{"compound": "β-Ga₂O₃", "space_group": "C2/m, monoclinic", "system": "Ge–vacancy defect pair (GeGa–VO)", "method": "r2SCAN meta-GGA", "transition level above valence band (+1/-1) [eV]": 3.29}
{"compound": "monoclinic Pd₂CrSe₆", "space_group": "C2/m, monoclinic", "method": "r2SCAN + SOC", "magnetic anisotropy constant [MJ/m³]": 0.54, "magnetic anisotropy energy [meV per magnetic atom]": 0.65}
{"compound": "tetragonal NbWNi₁₄", "space_group": "P4/mmm, tetragonal", "method": "r2SCAN + SOC", "magnetic anisotropy constant [MJ/m³]": -0.27, "magnetic anisotropy energy [meV per magnetic atom]": -0.074}
{"compound": "tetragonal Ba₂RuIrSi₂", "space_group": "P4̄m2, tetragonal", "system": "Ir-193 Moessbauer spectrometry", "method": "r2SCAN+rVV10", "quadrupole splitting (Ir) [mm/s]": 3.70, "field gradient Vzz (Ir) [×10²¹ V/m²]": 24.0, "field gradient's asymmetry (Ir)": 0.00}
{"compound": "Ba3Bi2Te2S4", "space_group": "R-3m", "system": "holes", "method": "r2SCAN + SOC", "remark": "The undoped crystal's own electrons and holes change the coefficient by 10 μV/K or more up to 10¹⁸ per cm³ at 300 K, up to 10¹⁹ at 600 K and up to 10²⁰ at 900 K, and the second set's often at heavier doping and lower temperature too. Those values, of which some even have their sign reversed, hang on the gap, and on giving electrons and holes the same relaxation time. r2SCAN usually makes a gap too narrow. HSE06 gives these bands a gap of 0.33 eV", "highest power factor over relaxation time (300 K) [×10¹⁰ W/(m K² s)]": 1.7, "highest power factor over relaxation time (600 K) [×10¹⁰ W/(m K² s)]": 2.9, "highest power factor over relaxation time (900 K) [×10¹⁰ W/(m K² s)]": 3.5}
{"compound": "tetragonal Zr₂FeAg", "space_group": "P4/mmm, tetragonal", "method": "r2SCAN meta-GGA", "magnon bandwidth [meV]": 394}
{"compound": "TiSi₂(021) (Cmcm)/orthorhombic ZnAs(100)", "method": "r2SCAN+rVV10 with HSE06 band edges", "remark": "this method failed a lab check: a barrier's change between two metals on one substrate", "electron barrier [eV]": 0.67, "hole barrier [eV]": 0.24}
{"compound": "La3Mg3Ir2Pd", "space_group": "P-62m", "system": "193Ir Mössbauer spectrum", "method": "r2SCAN meta-GGA", "quadrupole splitting (Ir) [mm/s]": 2.64, "field gradient Vzz (Ir) [×10²¹ V/m²]": 17.1, "field gradient's asymmetry (Ir)": 0.00}
{"compound": "monoclinic Y₂Fe₂Ga₂C", "space_group": "C2/m, monoclinic", "method": "r2SCAN + SOC", "orbital moments (spins along [1 0 0.63], Fe) [μB]": 0.059, "orbital moments (spins along [1 0 0.63], Ga) [μB]": -0.003, "orbital moments (spins along b, Fe) [μB]": 0.039, "orbital moments (spins along b, Ga) [μB]": -0.001}
{"compound": "Co2NiPtAl4", "space_group": "R-3m", "method": "r2SCAN meta-GGA", "field gradient Vzz (Pt) [×10²¹ V/m²]": 2.35}
{"compound": "monoclinic K₂Sm₂NpSe₆", "space_group": "C2/m, monoclinic", "method": "r2SCAN+rVV10", "sizes of spin moments without 4f moments (with spin-orbit coupling, Np) [μB]": 2.88}
{"compound": "cubic ZnSe(110)/tetragonal Bi₂O₂Te(103) heterojunction", "method": "r2SCAN+rVV10 with HSE06 band edges", "conduction offset (film less substrate) [eV]": 1.46}
{"compound": "In3AlP4", "space_group": "P-43m", "system": "Mn on In's site, in the growth that favours it most", "method": "r2SCAN with HSE06 band edges", "formation energy with Fermi level in mid gap [eV]": 0.78}
{"compound": "a-Ti₀.₈Si₀.₂O₁.₇₁N₀.₁₉/4H-SiC", "method": "r2SCAN meta-GGA", "remark": "a learned potential made the glass", "insulator density [g/cm³]": 2.938, "insulator's optical permittivity": 4.017}
{"compound": "CrVMoO7", "space_group": "P-1", "system": "at 300 K", "method": "r2SCAN+U", "lattice thermal conductivity [W/(m K)]": 3.2, "isotopically pure lattice thermal conductivity [W/(m K)]": 3.3, "lattice thermal conductivity in 100 nm grains [W/(m K)]": 2.7, "lattice thermal diffusivity [mm²/s]": 1.5, "heat capacity weighted anharmonic linewidth percent of frequency": 2.0}
{"compound": "RbLuO2", "space_group": "R-3m", "system": "interstitial Rb", "method": "r2SCAN with HSE06 band edges", "transition level above valence band (+1/0) [eV]": 4.98, "transition level below conduction band (+1/0) [eV]": 0.04}
{"compound": "FePd8", "space_group": "I4/mmm", "method": "r2SCAN + SOC", "orbital moments (spins along c, Fe) [μB]": 0.062, "orbital moments (spins along a, Fe) [μB]": 0.062}
{"compound": "tetragonal Mg₄Pd₅Pt₄", "space_group": "I4/m, tetragonal", "method": "r2SCAN meta-GGA", "field gradient Vzz (Pt) [×10²¹ V/m²]": 6.71, "field gradient's asymmetry (Pt)": 0.01}
{"compound": "orthorhombic HfTe₅", "space_group": "Cmcm, orthorhombic", "method": "r2SCAN + SOC", "remark": "The undoped crystal's own electrons and holes change the coefficient by 10 μV/K or more up to 10¹⁹ per cm³ at 300 K, up to 10²⁰ at 600 K and up to 10²⁰ at 900 K, and the second set's often at heavier doping and lower temperature too. Those values, of which some even have their sign reversed, hang on the overlap, and on giving electrons and holes the same relaxation time. r2SCAN can close a real gap. HSE06 gives these bands a gap of 0.06 eV", "undoped conductivity over relaxation time (c, 900 K) [×10¹⁸ per Ω m s]": 29}
{"compound": "trigonal SiO₂(011̄1)/cubic InP(110)", "method": "r2SCAN+rVV10", "work of separation [J/m²]": 0.59, "interface dipole [eV]": 0.20}
{"compound": "tetragonal Ti₂IrPdCu₂In₂", "space_group": "P4̄m2, tetragonal", "system": "Ir-193 Moessbauer spectrometry", "method": "r2SCAN meta-GGA", "quadrupole splitting (Ir) [mm/s]": -0.05, "field gradient Vzz (Ir) [×10²¹ V/m²]": -0.33, "field gradient's asymmetry (Ir)": 0.00}
{"compound": "triclinic Mg₄ZrN₄", "space_group": "P1̄, triclinic", "system": "interstitial Zr (Zrᵢ)", "method": "r2SCAN with HSE06 band edges", "remark": "further charges may be stable", "transition level above valence band (+3/+2) [eV]": 1.65, "transition level below conduction band (+3/+2) [eV]": 0.76, "transition level above valence band (+2/+1) [eV]": 2.31, "transition level below conduction band (+2/+1) [eV]": 0.10}
{"compound": "orthorhombic Ba₂AuUS₅", "space_group": "Cmc2₁, orthorhombic", "method": "r2SCAN+rVV10", "mean Bader charge (Ba) [e]": 1.48, "mean Bader charge (Au) [e]": 0.08, "mean Bader charge (U) [e]": 2.13, "mean Bader charge (S) [e]": -1.03}
{"compound": "AuGeSb2", "space_group": "I-42d", "system": "197Au Mössbauer spectrum", "method": "r2SCAN+rVV10", "quadrupole splitting (Au) [mm/s]": 0.87, "field gradient Vzz (Au) [×10²¹ V/m²]": 8.22, "field gradient's asymmetry (Au)": 0.00}
{"compound": "orthorhombic Ca₂IrCuGa", "space_group": "Imm2, orthorhombic", "system": "Ir-193 Moessbauer spectrometry", "method": "r2SCAN meta-GGA", "quadrupole splitting (Ir) [mm/s]": -3.85, "field gradient Vzz (Ir) [×10²¹ V/m²]": -22.9, "field gradient's asymmetry (Ir)": 0.75}
{"compound": "cubic Ba₂GaNbO₆", "space_group": "Fm3̄m, cubic", "method": "r2SCAN with HSE06 band edges", "p type limit above valence band [eV]": 1.86, "n type limit below conduction band [eV]": 0.80}
{"compound": "orthorhombic Y₃RhIr₂ZnIn₂", "space_group": "Amm2, orthorhombic", "system": "Ir-193 Moessbauer spectrometry", "method": "r2SCAN meta-GGA", "quadrupole splitting (Ir) [mm/s]": 4.01, "field gradient Vzz (Ir) [×10²¹ V/m²]": 25.9, "field gradient's asymmetry (Ir)": 0.15}
{"compound": "tetragonal double perovskite Sr₂ZnWO₆", "system": "hole carriers", "method": "HSE06 + SOC", "highest power factor over relaxation time (300 K) [×10¹⁰ W/(m K² s)]": 37, "highest power factor over relaxation time (600 K) [×10¹⁰ W/(m K² s)]": 64, "highest power factor over relaxation time (900 K) [×10¹⁰ W/(m K² s)]": 73}
{"compound": "K2Na4Be2O5", "space_group": "P42/mnm", "system": "Gd on Na's site, site 4e at 0 0 0.23, in the growth that favours it most", "method": "r2SCAN with HSE06 band edges", "remark": "further charges may be stable", "formation energy with Fermi level in mid gap [eV]": 0.32}
{"compound": "rutile (TiO₂)", "system": "Mg on the Ti site (MgTi), in the growth that favours it most", "method": "r2SCAN with HSE06 band edges", "remark": "further charges may be stable", "formation energy with Fermi level in mid gap [eV]": 0.73}
{"compound": "triclinic SiAsS", "space_group": "P1̄, triclinic", "method": "HSE06 + SOC", "undoped Seebeck coefficient (second, 900 K) [μV/K]": -138}
{"compound": "amorphous Sb35Se65", "method": "r2SCAN with HSE06's shift", "calculated Tauc gap [eV]": 1.497, "refractive index at 1550 nm": 3.085}